Calculated properties

With r²SCAN, we obtain for Al2GeNiO6 in R3, No. 146 a heat of formation of -2.42 eV/atom.
Calculations on O9Pr4Ra3 in R3, No. 146 with r²SCAN yield a heat of formation of -3.19 eV/atom.
With r2SCAN+rVV10, we obtain for O9Sr3W2 in R-3c, No. 167 a total magnetic moment per atom of 0.00 μB per atom.
Calculations on K2OsBr6 in Fm-3m with GGA-PBE yield a density ρ of 4.25 g/cm³, an energy relative to the most stable decomposition products of -30 meV per atom, a cohesive energy (E_coh) of 2.93 eV/atom and a D(E_F) of 0.74 per eV per atom.
Calculations on LCO in P-1, No. 2 with r²SCAN yield a maximum local magnetic moment of 2.29 Bohr magnetons and a spontaneous magnetization of 0.00 T.
Calculations on Pt4Sb4Zr3 in I-42m, No. 121 with r²SCAN yield a density ρ of 10.03 g/cm³, an energy relative to the most stable decomposition products of -110 meV per atom and a cohesive energy (E_coh) of 5.56 eV/atom.
Calculations on AgPbSeF in R-3m with HSE yield a calculated direct band gap of 2.15 eV.
Calculations on LaRhSi in P4/nmm, No. 129 with r²SCAN yield a cell volume per atom of 22.1 Å³/atom.
Calculations on CdGeLi2Se4 in I-4, No. 82 with r²SCAN yield an electronic contribution to the dielectric constant from r2SCAN of 5.32.
With r²SCAN, we obtain for Mg2Rh in I4/mmm a heat of formation of -0.43 eV/atom.
With r2SCAN+U, we obtain for Cl4Li2Mn in Imma, No. 74 a calculated direct band gap of 4.38 eV.
With r2SCAN+D4, we obtain for CH3PBr2 in Cm, No. 8 a calculated band-gap energy of 2.90 eV.